Calculated properties

Ru–CH3NC(CH2)NCH3 bond cleavage in adsorbed Ru(CH3NC(CH2)NCH3) on Ru(10-11), with both fragments staying adsorbed; optB88-vdW//rev-vdW-DF2 (remark: this method puts whole depositions too far uphill); reaction energy (each species adsorbed separately): -0.11 eV
the reaction BH2OC(CF3)(CHC(CF3)(O))* → BHOC(CF3)(CHC(CF3)(O))* + H* on Ir(111); RPBE//rev-vdW-DF2 (remark: not checked against measurements; a bond is so stretched that an adsorbate may be little more than its pieces); reaction energy (each species adsorbed separately): -0.57 eV
dissociation of adsorbed CH3CH into adsorbed CH3C and H on Mo(111); RPBE//rev-vdW-DF2 (remark: not checked against measurements); reaction energy (each species adsorbed separately): -0.39 eV
dissociation of adsorbed CFC(O)O into adsorbed CC(O)O and F on Rh(211); rev-vdW-DF2 (remark: not checked against measurements); reaction energy (each species adsorbed separately): -1.08 eV
SiBCN (amorphous, 8 at% H, model formula Si28B24N54C8H10), reaction Si-N + H2 → Si-H + H-N of one molecule with one Si-N bond, mean of representative bonds, n = 3; r2SCAN+rVV10 (remark: this method missed its lab check on reaction energies; the glass is a bond-switching model; this glass's gap and easiest reactions may be those of defects; many such bonds gave no path; at some sites the attacked bond doesn't fully break); reaction energy (from the free gas and the empty glass, negative if favourable): 1.50 eV
surface reaction W(CH3)3(CH)_ads → W(CH3)3_ads + CH_ads over W(110); optB88-vdW//rev-vdW-DF2 (remark: this method puts whole depositions too far uphill); reaction energy (each species adsorbed separately): -0.32 eV
reaction Si3H8* → SiH3SiH2* + SiH3* on Mo/Si-terminated tetragonal MoSi2(110); rev-vdW-DF2 (remark: not checked against measurements; an adsorbate has partly split); reaction energy (each species adsorbed separately): -0.06 eV
amorphous Si44N62H26 (a model of SiN:H at 20 at.% H concentration), reaction Si-H + HF → Si-F + H2 of one molecule with one Si-H bond, single site chosen for low TS energy, bond length: 1.48 Å, attacked Si coordination: H 1.48 Å, N 1.69 Å, N 1.72 Å, N 1.78 Å, leaving H coordination: 1 Si; rev-vdW-DF2 on r2SCAN+rVV10 geometries (remark: the same calculation in r2SCAN+rVV10 missed its lab check on reaction energies; the glass is a bond-switching model); reaction energy (from the free gas and the empty glass, with the by-product removed to the gas, negative if favourable): -1.41 eV
methylated amorphous SiO2 (a model of SiOCH), with 2.8 Si-CH3 and 1.4 OH per nm², reaction O-H* + Hf(NMe2)4 → O-Hf(NMe2)3* + HNMe2 (Hf(NMe2)4 = tetrakis(dimethylamido)hafnium) at a full inhibitor layer of butylphosphonic acid (bound by BuPO3H2 + OH* → PC4H10O3* + H2O; 0.7 per nm²), 1.45 nm² cell; ωB97M-V//r2SCAN+rVV10 (remark: not checked against measurements; one patch of a glass that a learned potential made; the slab may have a lower form); reaction energy (from the separated reactants to the adsorbed products): -1.88 eV; reaction energy (from the separated reactants to the separated products): -1.02 eV
reaction Ti(CH3CH(CH3)O)N* + H* → TiN* + CH3CH(CH3)OH* on N/Ti-terminated TiN(100); RPBE//rev-vdW-DF2 (remark: this method puts whole depositions too far uphill); reaction energy (each species adsorbed separately): 1.31 eV
slab of Si(111) whose top-layer atoms are each capped with one H, etch step (*Si)SiHCl2 → *SiH + SiCl2(g) (SiCl2 leaving), 1.15 nm² slab model; RPBE//r2SCAN+rVV10 (remark: r2SCAN+rVV10 missed its lab check on desorption); reaction energy (to the separated products): 1.10 eV; desorption energy of the gaseous product: -0.25 eV
Si32C16O48H32 supercell representing OSG (SiCOH) with one CH2 bridge per three oxygen bridges, reaction Si-C + HF → Si-F + H-C of one molecule with one Si-C bond, at a typical Si–C linkage of 1.86 Å, target Si bonded to 2 O and 2 C, leaving C to 2 H and 2 Si, with Si–C–X angles of 108°, 110° and 118°; r2SCAN+rVV10 (remark: this method missed its lab check on reaction energies; the glass is a bond-switching model); reaction energy (from the free gas and the empty glass, negative if favourable): -0.90 eV